DFT results

[GGA-PBE] MnZnSb2O7 in C2, uniaxial strain ∥ [010]: -0.8%: longest Sb bond length in the first coordination shell = 2.096 Å, average strain perpendicular to the loading direction = 0.239 %
[GGA-PBEsol] Ni3Sn2Sb2 in C2/m, -1% (100) biaxial strain: longest Sb bond length in the first coordination shell = 2.740 Å, strain along the (100) plane normal = 1.104 %
[GGA-PBE] CdSb in Pbca, -3% (010) biaxial strain: longest Sb bond length in the first coordination shell = 3.117 Å, strain along the (010) plane normal = 2.901 %
[GGA-PBEsol] dyscrasite (Ag3Sb) in Pmm2, +0.5% (001) biaxial strain: longest Sb bond length in the first coordination shell = 3.169 Å, strain along the (001) plane normal = -0.621 %
[GGA-PBEsol] In3Al5Sb8 in Cm, +2% (010) biaxial strain: longest Sb bond length in the first coordination shell = 2.845 Å, strain along the (010) plane normal = -1.228 %
[GGA-PBE] LiSbO2 in Pmma, +1% (001) biaxial strain: longest Sb bond length in the first coordination shell = 2.236 Å, strain along the (001) plane normal = -0.851 %
[r2SCAN meta-GGA] In4B4As3Sb5 in Pmm2, uniaxial strain ∥ [100]: -1.5%: longest Sb bond length in the first coordination shell = 2.361 Å, average strain perpendicular to the loading direction = 0.444 %
[r2SCAN meta-GGA] NbSb2 in C2/m, -0.8% (010) biaxial strain: longest Sb bond length in the first coordination shell = 3.040 Å, strain along the (010) plane normal = 0.602 %
[GGA-PBEsol] Ag4Cu5Sn2Sb in Cm, -1.5% (001) biaxial strain: longest Sb bond length in the first coordination shell = 2.915 Å, strain along the (001) plane normal = 2.167 %
[GGA-PBEsol] KSbO3 in Pnma, +1.2% (100) biaxial strain: longest Sb bond length in the first coordination shell = 2.019 Å, strain along the (100) plane normal = -0.611 %
[GGA-PBE] Ba2Mn2Sb3Bi in Immm, -3% (001) biaxial strain: longest Sb bond length in the first coordination shell = 3.103 Å, strain along the (001) plane normal = 2.658 %
[GGA-PBEsol] In3GaAsSb3 in Pmm2, +0.8% uniaxial strain along [010]: longest Sb bond length in the first coordination shell = 2.801 Å, average strain perpendicular to the loading direction = -0.264 %
[GGA-PBEsol] InGa2AlSb4 in Pmm2: longest Sb bond length in the first coordination shell = 2.791 Å
[DFT-LDA] In2GaAlSb4 in Pmm2: longest Sb bond length in the first coordination shell = 2.779 Å
[GGA-PBEsol] Zr6AlSb in C2/m, -2% (001) biaxial strain: longest Sb bond length in the first coordination shell = 3.231 Å, strain along the (001) plane normal = 2.786 %
[r2SCAN meta-GGA] AuSn2Sb2 in C222, uniaxial strain ∥ [100]: -2.25%: longest Sb bond length in the first coordination shell = 3.101 Å
[GGA-PBE] AuAg8In2Sb in Amm2: longest Sb bond length in the first coordination shell = 3.286 Å
[GGA-PBEsol] Ga3As2Sb in Imm2, -3% (100) biaxial strain: longest Sb bond length in the first coordination shell = 2.588 Å, strain along the (100) plane normal = 2.066 %
[GGA-PBEsol] InGaPSb in Pm, uniaxial strain ∥ [100]: -0.75%: longest Sb bond length in the first coordination shell = 2.764 Å
[GGA-PBE] KSbSe2 in P2/c, uniaxial strain ∥ [001]: +1.5%: longest Sb bond length in the first coordination shell = 2.955 Å, average strain perpendicular to the loading direction = -0.406 %
[r2SCAN+D3(BJ)] orthorhombic Sb2Se3 in Pnma: longest Sb bond length in the first coordination shell = 2.993 Å
[GGA-PBE] Al5PAs2Sb2 in Cm, uniaxial strain ∥ [001]: -2.4%: longest Sb bond length in the first coordination shell = 2.658 Å, average strain perpendicular to the loading direction = 0.513 %
[GGA-PBE] Al4P2AsSb in Cm, uniaxial strain ∥ [010]: +3%: longest Sb bond length in the first coordination shell = 2.661 Å, average strain perpendicular to the loading direction = -0.739 %
[r2SCAN meta-GGA] InGaNSb in Pmc2_1, uniaxial strain ∥ [001]: -1%: longest Sb bond length in the first coordination shell = 2.881 Å, average strain perpendicular to the loading direction = 0.327 %
[GGA-PBE] Pd2InSb in Pmma, +2% (010) biaxial strain: longest Sb bond length in the first coordination shell = 2.787 Å, strain along the (010) plane normal = -2.742 %
[GGA-PBE] In3PAsSb in Imm2, -0.75% biaxial strain in the (100) plane: longest Sb bond length in the first coordination shell = 2.813 Å, strain along the (100) plane normal = 0.531 %
[PBE+D3(BJ)] SbAsP2 in P1: longest Sb bond length in the first coordination shell = 2.603 Å
[r2SCAN meta-GGA] InGa3As2Sb2 in Amm2: longest Sb bond length in the first coordination shell = 2.748 Å
[GGA-PBE] Al3AsSb2 in Imm2: longest Sb bond length in the first coordination shell = 2.696 Å
[GGA-PBE] BiSbSeTe2 in Imm2: longest Sb bond length in the first coordination shell = 3.341 Å
[GGA-PBEsol] GaAlPSb in Pmm2, +2% (010) biaxial strain: longest Sb bond length in the first coordination shell = 2.645 Å, strain along the (010) plane normal = -1.066 %
[r2SCAN meta-GGA] Na3Sb in Pmm2, at p = 2 GPa: longest Sb bond length in the first coordination shell = 3.404 Å, volume change = -8.421 %